Computed values

* KLaHf2Se6 (P4/mmm), at 8 GPa: DFT-PBE dilatation ΔV/V -9.642 %
* Ta<sub>5</sub>NbC<sub>6</sub> (P-6, hexagonal), at p = 3 GPa: DFT-PBE dilatation ΔV/V -1.198 %
* alpha-Al<sub>2</sub>O<sub>3</sub>, at p = 6 GPa: DFT-PBEsol dilatation ΔV/V -2.310 %
* Pb<sub>2</sub>ZrTiO<sub>6</sub> (P4/mmm, tetragonal), at p = 7.5 GPa: DFT-PBEsol dilatation ΔV/V -3.826 %
* La2FeAlO6 (P4/mmm), at 12 GPa: DFT-PBE dilatation ΔV/V -5.460 %
* InGaN<sub>2</sub> (P3m1, trigonal), at p = 2 GPa: DFT-PBE dilatation ΔV/V -1.384 %
* LaYGa<sub>2</sub>O<sub>6</sub> (P4/mmm, tetragonal), at p = 3 GPa: DFT-PBEsol dilatation ΔV/V -1.456 %
* W2SeTe3 (P3m1), at 2 GPa: PBE+D3(BJ) dilatation ΔV/V -3.500 %
* rutile TiO<sub>2</sub> (P4<sub>2</sub>/mnm, tetragonal), at p = 5 GPa: DFT-PBE dilatation ΔV/V -2.296 %
* RuCoNiSi<sub>6</sub> (P3m1, trigonal), at p = 5 GPa: DFT-PBE dilatation ΔV/V -2.970 %
* MgRuP<sub>2</sub> (R3m, rhombohedral), at p = 1 GPa: DFT-PBE dilatation ΔV/V -1.196 %
* MgLaScO<sub>4</sub> (I4mm, tetragonal), at p = 8 GPa: DFT-PBEsol dilatation ΔV/V -5.050 %
* ScTiN<sub>2</sub> (P4/mmm, tetragonal), at p = 15 GPa: DFT-r2SCAN dilatation ΔV/V -5.257 %
* InAl3N4 (P3m1), at 4 GPa: DFT-PBEsol dilatation ΔV/V -2.116 %
* ZrGeO4 (I-4m2), at 4 GPa: DFT-PBEsol dilatation ΔV/V -2.100 %
* PbZnS<sub>2</sub> (R-3m, rhombohedral), at p = 4 GPa: DFT-PBE dilatation ΔV/V -5.188 %
* MnO<sub>2</sub> (P4<sub>2</sub>nm, tetragonal), at p = 4 GPa: DFT-r2SCAN dilatation ΔV/V -1.502 %
* Na<sub>2</sub>Ba<sub>2</sub>H<sub>3</sub>F<sub>3</sub> (P-4m2, tetragonal), at p = 6 GPa: DFT-PBEsol dilatation ΔV/V -10.17 %
* wurtzite ZnTe, at p = 6 GPa: DFT-PBEsol dilatation ΔV/V -8.958 %
* Cu<sub>3</sub>SbSe<sub>4</sub> (R3m, rhombohedral), at p = 4.5 GPa: DFT-PBE dilatation ΔV/V -6.572 %
* Ca<sub>2</sub>SnGeF<sub>8</sub> (P4mm, tetragonal), at p = 2 GPa: r2SCAN+rVV10 dilatation ΔV/V -4.375 %
* Al2NP (P3m1), at 15 GPa: DFT-PBE dilatation ΔV/V -10.35 %
* GeCSi<sub>2</sub>O<sub>8</sub> (P3, trigonal), at p = 15 GPa: DFT-PBE dilatation ΔV/V -14.78 %
* Mo<sub>3</sub>Sb<sub>2</sub> (R-3m, rhombohedral), at p = 6 GPa: DFT-r2SCAN dilatation ΔV/V -4.037 %